Computed values

a-HfO$_2$ with a surface OH coverage of 6.7 per nm², reaction O-H* + Mo(NMe2)4 → O-Mo(NMe2)3* + HNMe2 (Mo(NMe2)4 = tetrakis(dimethylamido)molybdenum), 1.19 nm² cell by ωB97M-V//r²SCAN+rVV10 (remark: not checked against measurements; one patch of a glass that a learned potential made) => overall energy change of reaction from isolated reactants to isolated products -1.35 eV
clean TiN(100), reaction [C4H4N]* + Mo(CO)6 → [C4H4N]Mo(CO)5* + CO at a full inhibitor layer of pyrrole (bound by pyrrole → C4H4N* + ½ H2; 3.9 per nm²), 1.78 nm² cell by r²SCAN+rVV10 (remark: not checked against measurements; other bonds change too) => ΔE$_{rxn}$ (separated reactants → adsorbed products) 0.20 eV, overall energy change of reaction from isolated reactants to isolated products 0.22 eV